- hydrogen-terminated germanium (100)-(2×1) with one hydrogen atom at each end of every dimer, those unreacted Ge-H bonds that were held in place (7 per cell) around the step Ge-H* + SiMe3(NMe2) → Ge-NMe2* + SiHMe3, cell area 1.3 nm²: finite-field PBEsol (remark: not checked against measurements; each bond is taken as a local mode) total IR int. of their str. modes (before step, out-of-plane E-field) 176 km/mol
- amorphous In-Zn oxide (In:Zn = 1:5), O atom (of a hydroxyl; neighbours Zn at 1.92 Å (which has 4 O), Zn at 1.93 Å (3 O); H at 0.994 Å; 0.99 Å from the defect) at interstitial H (charge -1; as a hydroxyl; nearest metals Zn at 2.5 Å, Zn at 2.5 Å, Zn at 2.5 Å, Zn at 2.6 Å and Zn at 3.1 Å): HSE06 ΔSCF on r2SCAN geometries (remark: a learned potential made the glass; it may ionize in a larger cell; metals trap two of the electrons, and in HSE06 such forms are almost never as stable as charge +1; without the cell's charged background, about 0.2 eV higher per unit of positive charge) O 1s XPS binding energy shift vs. the mean over O atoms in the defect-free film 0.23 eV
- OSG network (SiCOH) of composition Si$_{22}$C$_{22}$O$_{33}$H$_{66}$ with as many CH3 groups as silicon atoms, reaction Si-CH3 + CH3OH → Si-OCH3 + CH4 of one molecule with one Si-CH3 bond, TS structure, single representative site, starting from Si-C length 1.86 Å, attacked Si coordination 2 O + 2 C, leaving C coordination 3 H + 1 Si, angles at C of 110, 111 and 112 deg to the bond: r2SCAN+rVV10 (remark: the glass is a bond-switching model) imaginary-mode wavenumber with the rest of the host held rigid 1040 cm-1, distance between the attacked Si and the leaving C 2.21 Å, r(Si_attacked–O_molecule) 1.90 Å, r(O_mol···H_transferred) 1.28 Å, r(leaving C···transferred H) 1.33 Å
- antipolar orthorhombic (Pbca) Hf0.5Zr0.5O2 with Gd on 12.5% of the cation sites and compensating vacancies on 3.12% of the O sites, clamped to the polar phase's (001) plane at +2% biaxial strain, in its own lowest orientation, one quasi-random Hf14Zr14Gd4O62 cell: r2SCAN+rVV10 effective coordination number of Gd 6.7, average bond distance of Gd to its bonded neighbors 2.329 Å, effective coordination number of Hf 6.6, average bond distance of Hf to its bonded neighbors 2.136 Å, effective coordination number of Zr 6.5, average bond distance of Zr to its bonded neighbors 2.153 Å
- (112) symmetric tilt grain boundary about the [1$\bar{1}$0] axis in θ-CuAl$_{2}$, with W replacing Cu, boundary loaded with 1.21 solute atoms per nm²: r2SCAN meta-GGA (remark: may include another fault beside the boundary; a lower structure may exist) closest W-Al approach 2.57 Å, closest W-Cu approach 2.65 Å, Δδ$_{n}$ (normal expansion, relative to clean GB) 0.06 Å
- zircon-type HfSiO$_{4}$, H$_\text{i}$–La$_\text{Hf}$ pair, +2 charge state, S = 1, near-C1 symmetry: r2SCAN on HSE06 geometries (remark: the defect's images may have set the spin's place) N↑ − N↓ summed over all H atoms 0.00 electrons, N↑ − N↓ summed over all Hf atoms -0.04 electrons, N↑ − N↓ summed over all La atoms 0.01 electrons, N↑ − N↓ summed over all O atoms 2.05 electrons, N↑ − N↓ summed over all Si atoms -0.03 electrons
- aqueous equilibrium [Y(C3H2O4)(H2O)5]⁺ + C3H2O4²⁻ ⇌ [Y(C3H2O4)2(H2O)5]⁻, ligand, in any protonation state: malonate: ωB97M-V/C-PCM//B3LYP-D4 with no outer waters (remark: the same calculation in ωB97M-V/SMD missed its lab check) common logarithm of the equilibrium binding constant at 25 °C 19.2
- a-InGaO (In:Ga = 2:1), O atom (neighbours Ga at 1.97 Å (which has 4 O), In at 2.17 Å (5 O), In at 2.22 Å (6 O), In at 2.24 Å (5 O); 2.65 Å from the defect) at an O vacancy (charge 0; the missing O was bonded to 4 In; nearest metals In at 1.8 Å, In at 1.9 Å, In at 2.4 Å, In at 2.5 Å and Ga at 3.5 Å): LAK ΔSCF on r2SCAN geometries (remark: not checked against measurements; a learned potential made the glass) O 1s XPS binding energy shift vs. the mean over O atoms in the defect-free film 0.69 eV